We ran r²SCAN on r²SCAN+rVV10 geometries on a surface O atom (bonded to H and Si, and to Si of the adsorbate; donating an H bond to O; level with the adsorbate-free surface's top heavy atom) beside intact adsorbed SiCl2 on SiO2(101) (α-cristobalite, single SiOH: 4.9 nm⁻²) (coverage 0.61 per nm²) (remark: at best metastable, as a reacted form is lower) and found that its Bader charge of O (ground state) is -1.55 e and its Bader charge of O (with the core hole, counting its charge) is -0.96 e. When the (Al_Zn–V_In) defect complex in InGaZnO4 (space group P2/m) (Ga and Zn ordered in rows, charge -2, on the In site with 6 O at 2.15 to 2.21 Å) is calculated with DFT (r2SCAN), the Bader charge of O (one atom 3.3 Å from the defect's centre) is -1.28 e, the Bader charge of In (mean over 2 atoms 3.6 Å from the defect's centre) is 1.94 e, the Bader charge of O (one atom 3.9 Å from the defect's centre) is -1.34 e, the Bader charge of O (one atom 4.0 Å from the defect's centre) is -1.26 e and the Bader charge of In (mean over 2 atoms 4.4 Å from the defect's centre) is 1.94 e. We ran r²SCAN on r²SCAN+rVV10 geometries on a surface O atom (bonded to H and 2 Al; donating an H bond to O; 2.5 Å below the adsorbate-free surface's top heavy atom) beside intact adsorbed BF3 on non-crystalline Al2O3 carrying 7.2 OH per nm² of surface (coverage 0.90 per nm²) (remark: one small patch, and a learned potential made the glass; the surface is metastable, as it has a lower form; a bond of the surface opens) and found that its Bader charge of O (ground state) is -1.57 e and its Bader charge of O (with the core hole, counting its charge) is -0.92 e. When the (H_i–H_i) defect complex in ordered Hf0.5Zr0.5O2 (space group Pc) (polar orthorhombic phase, Hf and Zr in alternate (001) planes, charge 0) is calculated with DFT (r2SCAN), the Bader charge of O (one atom 2.0 Å from the defect's centre) is -1.32 e, the Bader charge of O (one atom 2.1 Å from the defect's centre) is -1.33 e, the Bader charge of Zr (one atom 2.2 Å from the defect's centre) is 2.65 e, the Bader charge of O (mean over 3 atoms 2.3 Å from the defect's centre) is -1.34 e, the Bader charge of O (mean over 2 atoms 2.6 Å from the defect's centre) is -1.33 e and the Bader charge of Hf (mean over 2 atoms 2.6 Å from the defect's centre) is 2.65 e. We ran r²SCAN on r²SCAN+rVV10 geometries on a surface O atom (bonded to H and 2 Hf; donating an H bond to O; level with the adsorbate-free surface's top heavy atom) beside reacted MeOH (split into CH3O (on Hf) and H (on O)) on clean monoclinic HfO2(001) surface (coverage 0.95 per nm²) (remark: the surface is metastable, as it has a lower form; other products may be lower) and found that its Bader charge of O (ground state) is -1.33 e and its Bader charge of O (with the core hole, counting its charge) is -1.00 e. When the point defect Ga_Ge in argutite (GeO2) (charge -1, atom: O with 2 Ge at 1.85 Å and 1 Ga at 1.94 Å, 1.9 Å from the defect) is calculated with DFT (r2SCAN), the Bader charge of O (ground state) is -1.30 e and the change in the Bader charge of O (from the perfect crystal) is -0.01 e. When a vacancy of N next to interstitial H in Si2N2O (space group Cmc21) (charge -2, atom: O with 2 Si at 1.59 to 1.78 Å, 2.4 Å from the defect) is calculated with DFT (r2SCAN), the Bader charge of O (ground state) is -1.62 e and the change in the Bader charge of O (from the perfect crystal) is 0.02 e. We ran r²SCAN on r²SCAN+rVV10 geometries on an O atom (bonded to O, and to Rh of the surface) of intact adsorbed O2 on Rh(111) (clean surface) (coverage 1.01 per nm²) and found that its Bader charge of O (ground state) is -0.36 e, its Bader charge of O (with the core hole, counting its charge) is -0.29 e and its adsorbate's gain of Bader electrons with the core hole (which overstates the charge transfer) is 0.85. When an O atom (bonded to C, and to Mo of the surface; accepting an H bond from O) of intact adsorbed acetylacetone (enol) on Mo(110) (clean surface) (coverage 0.89 per nm²) is calculated with r²SCAN on r²SCAN+rVV10 geometries, the Bader charge of O (ground state) is -1.16 e, the Bader charge of O (with the core hole, counting its charge) is -0.74 e and the adsorbate's gain of Bader electrons with the core hole (which overstates the charge transfer) is 0.70. We ran r²SCAN on r²SCAN+rVV10 geometries on an O atom (in C2F3O2, which has no bond to the surface; bonded to C; accepting an H bond from N; one of 2 alike) of reacted CF3COOH (split into C2F3O2 (with no bond to the surface) and H (on N)) on β-Si3N4(0001) surface with 6.0 NH2 and 6.0 NH groups per nm² (coverage 0.67 per nm²) (remark: other products may be lower) and found that its Bader charge of O (ground state) is -1.22 e, its Bader charge of O (with the core hole, counting its charge) is -0.69 e, its adsorbate's gain of Bader electrons with the core hole (which overstates the charge transfer) is 0.14 and its range of the initial-state O 1s shifts over the like atoms (highest less lowest) is 0.19 eV. When a surface O atom (bonded to Ir, and to Si of the adsorbate; 0.8 Å above the adsorbate-free surface's top heavy atom) beside reacted Si(OEt)4 (split into C6H15O3Si (on Ir and O) and C2H5O (on Ir)) on O-covered Ir(111) (0.25 ML, fcc sites, 2×2) (coverage 0.98 per nm²) is calculated with r²SCAN on r²SCAN+rVV10 geometries (remark: other products may be lower), the Bader charge of O (ground state) is -1.30 e and the Bader charge of O (with the core hole, counting its charge) is -0.82 e. When the point defect Al_Ti in rutile (TiO2) (charge -1, atom: O with 1 Al at 1.91 Å and 2 Ti at 1.92 to 1.94 Å, 1.9 Å from the defect) is calculated with DFT (r2SCAN), the Bader charge of O (ground state) is -1.28 e and the change in the Bader charge of O (from the perfect crystal) is -0.11 e. When a surface O atom (bonded to H and Zr, and to Hf of the adsorbate; 0.9 Å above the adsorbate-free surface's top heavy atom) beside intact adsorbed HfCl4 on hydroxylated monoclinic ZrO2(-111), with 4.5 bridging OH per nm² (coverage 0.75 per nm²) is calculated with r²SCAN on r²SCAN+rVV10 geometries (remark: a bond of the surface opens), the Bader charge of O (ground state) is -1.29 e and the Bader charge of O (with the core hole, counting its charge) is -0.86 e. When the point defect N_O in cubic In2O3 (charge -1) is calculated with DFT (r2SCAN), the Bader charge of O (mean over 2 atoms 3.6 Å from the defect's centre) is -1.29 e. We ran r²SCAN on r²SCAN+rVV10 geometries on a surface O atom (bonded to 2 H and Al; donating an H bond to Cl, donating an H bond to O; 0.1 Å above the adsorbate-free surface's top heavy atom) beside reacted HCl (split into Cl (with no bond to the surface) and H (on O)) on (OH + H)/AlN(10-10) (one Al-OH bond per top Al, one N-H bond per top N) (coverage 1.08 per nm²) (remark: the surface is metastable, as it has a lower form; other products may be lower) and found that its Bader charge of O (ground state) is -1.46 e and its Bader charge of O (with the core hole, counting its charge) is -0.88 e. We ran DFT (r2SCAN) on the (N_O–V_La) defect complex in hexagonal La2O3 (charge +2, on the O site with 4 La at 2.37 to 2.45 Å, atom: O with 1 N at 1.26 Å and 3 La at 2.80 to 2.88 Å, 1.3 Å from the defect) and found that its Bader charge of O (ground state) is -0.70 e.